Computed values

When Mg2Y2Au2AgZn in P-4m2 is calculated with PET-MAD-S 1.6 (machine-learned potential), the incompressibility is 66 GPa.